Calculated properties

| crystal | case | theory | remark | thermodynamically stable charge state with EF at the valence band maximum of amorphous HfO2 [e] | equilibrium charge state at EF = EC in a-HfO2 [e] |
|---|---|---|---|---|---|
| a-HfO2/a-SiO2 interface with a nearby oxygen vacancy | within a-HfO2, 2.7 Å beyond interface 1, first shell of 3 Hf | r²SCAN | one site in one model; shallow levels aren't counted; includes a wider rearrangement of the stack; a lower structure may be missing | 2 | 0.00 |
| interstitial H near the a-HfO2/a-Al2O3 interface | distance to interface 2 = 2.3 Å, in a-HfO2, CN(O) = 1 at q = +1, CN(Hf) = 2 at q = -1 | HSE06 | one site in one model; shallow levels aren't counted; its depth differs with its charge | 1 | -1 |